Simulation summary

Task: estimate the r²SCAN shifted to the HSE06 gap result for Ruddlesden–Popper Gd2Ti2O5S2.
Answer: refractive index for 589 nm light polarised normal to the c axis 2.53 and refractive index nc at 589 nm 2.56

Q: What does r²SCAN shifted to the HSE06 gap give for MgBeSn2P4 in I-4?
A: The refractive index for 589 nm light polarised normal to the c axis is 3.45 and the refractive index nc at 589 nm is 3.41.

Q: What does r²SCAN+rVV10 shifted to the HSE06 gap give for rhombohedral Cs3Tm3NpS8 in R-3m, no. 166?
A: The refractive index for 589 nm light polarised normal to the c axis is 2.22 and the refractive index nc at 589 nm is 2.09.

Task: estimate the r²SCAN+U shifted to the HSE06 gap result for tetragonal CaCoFeF6 in P42nm, no. 102.
Answer: refractive index for 589 nm light polarised normal to the c axis 1.51 and refractive index nc at 589 nm 1.53

Task: estimate the r²SCAN+rVV10 shifted to the HSE06 gap result for triclinic C10H8N14O10 in P-1, no. 2.
Answer: refractive index n at 24° from [100] (λ = 589 nm) 1.69, n (λ = 589 nm, E at 9° to b) 1.99 and n (λ = 589 nm, E at 33° to c) 2.07

Task: estimate the r²SCAN+rVV10 shifted to the HSE06 gap result for monoclinic NaInGa2I4 in P2/m, no. 10.
Answer: a-axis refractive index at 589 nm 2.93, nb(589 nm) 2.95 and refractive index along c* at a wavelength of 589 nm 3.01

Task: estimate the r²SCAN+rVV10 shifted to the HSE06 gap result for orthorhombic MnSn2Se3 in Pnma, no. 62.
Answer: a-axis refractive index at 589 nm 4.68, nb(589 nm) 4.38 and refractive index nc at 589 nm 3.82

Task: estimate the r²SCAN shifted to the HSE06 gap result for trigonal LiRhSe2 in P-3m1, no. 164.
Answer: refractive index for 589 nm light polarised normal to the c axis 4.73 and refractive index nc at 589 nm 3.18

Q: What does r²SCAN+rVV10 shifted to the HSE06 gap give for VPS4 in C2/m?
A: The n (λ = 589 nm, E at 31° to c) is 2.57, the nb(589 nm) is 2.91 and the refractive index n at 29° from [100] (λ = 589 nm) is 3.21.

Task: estimate the r²SCAN shifted to the HSE06 gap with spin–orbit coupling result for monoclinic BiMgSe2I in C2/m, no. 12.
Answer: n (λ = 589 nm, E at 38° to c) 3.25, refractive index n at 40° from [100] (λ = 589 nm) 3.65 and nb(589 nm) 3.87

Q: What does r²SCAN+rVV10 shifted to the HSE06 gap give for Cs2ZrI5Br in I4mm?
A: The refractive index for 589 nm light polarised normal to the c axis is 2.28 and the refractive index nc at 589 nm is 2.23.

Task: estimate the r²SCAN+rVV10 shifted to the HSE06 gap result for orthorhombic RbLiUS3 in Cmcm, no. 63.
Answer: a-axis refractive index at 589 nm 2.29, nb(589 nm) 2.05 and refractive index nc at 589 nm 2.30

Task: estimate the r²SCAN+rVV10 shifted to the HSE06 gap result for triclinic C14H15FN4O4 in P-1, no. 2.
Answer: n (λ = 589 nm, E at 48° to b) 1.52, refractive index n at 40° from [100] (λ = 589 nm) 1.82 and n (λ = 589 nm, E at 43° to b) 1.92

Q: What does r²SCAN shifted to the HSE06 gap with spin–orbit coupling give for rhombohedral Rb2TlSbF6 in R3, no. 146?
A: The refractive index for 589 nm light polarised normal to the c axis is 1.68 and the refractive index nc at 589 nm is 1.65.

Q: What does r²SCAN+rVV10 shifted to the HSE06 gap give for C6H11N2O4P in P-1?
A: The refractive index n at 28° from [100] (λ = 589 nm) is 1.54, the n (λ = 589 nm, E at 41° to b) is 1.75 and the n (λ = 589 nm, E at 45° to c) is 1.82.

Q: What does r²SCAN shifted to the HSE06 gap give for CaScPu2O8 in Pmmn?
A: The a-axis refractive index at 589 nm is 2.31, the nb(589 nm) is 2.08 and the refractive index nc at 589 nm is 2.66.

Task: estimate the r²SCAN+U shifted to the HSE06 gap result for Na3V(CO3)(PO4) in P21/m.
Answer: nb(589 nm) 1.56, refractive index at 589 nm nearly normal to the bc plane 1.63 and n (λ = 589 nm, E at 5° to c) 1.65

Task: estimate the r²SCAN+rVV10 shifted to the HSE06 gap result for tetragonal Cs2NbI5Br in I4mm, no. 107.
Answer: refractive index for 589 nm light polarised normal to the c axis 2.36 and refractive index nc at 589 nm 2.73

Q: What does r²SCAN+U shifted to the HSE06 gap give for monoclinic LiFe4CrO8 in C2/m, no. 12?
A: The refractive index n at 22° from [100] (λ = 589 nm) is 2.28, the n (λ = 589 nm, E at 57° to c) is 2.37 and the nb(589 nm) is 2.40.

Task: estimate the r²SCAN+rVV10 shifted to the HSE06 gap result for monoclinic C23H13NO2 in P21/m, no. 11.
Answer: nb(589 nm) 1.73, n (λ = 589 nm, E at 45° to c) 2.19 and refractive index n at 40° from [100] (λ = 589 nm) 2.43

Q: What does r²SCAN+rVV10 shifted to the HSE06 gap give for monoclinic CsSrMnS4 in P21/m, no. 11?
A: The n (λ = 589 nm, E at 22° to c) is 2.27, the nb(589 nm) is 2.54 and the refractive index n at 43° from [100] (λ = 589 nm) is 2.55.

Task: estimate the r²SCAN+rVV10 shifted to the HSE06 gap result for Tl3Tb2YTe6 in C2/m.
Answer: nb(589 nm) 3.48, a-axis refractive index at 589 nm 3.48 and refractive index along c* at a wavelength of 589 nm 3.56

Task: estimate the r²SCAN shifted to the HSE06 gap result for monoclinic Na3Eu(PO4)2 in C2/m, no. 12.
Answer: n (λ = 589 nm, E at 14° to c) 1.65, n (λ = 589 nm, E at 10° to b) 1.65 and refractive index n at 14° from [100] (λ = 589 nm) 1.76

Q: What does r²SCAN shifted to the HSE06 gap give for KBa2IrO4 in I4/mmm?
A: The refractive index for 589 nm light polarised normal to the c axis is 2.22 and the refractive index nc at 589 nm is 2.05.